Simulation summary

Within MS2, trigonal ZrTa$_{3}$Nb$_{4}$N$_{8}$ (P3m1) (at 3 GPa) is found to have a density of states within about 0.4 eV of the Fermi level of 0.221 states/eV per atom.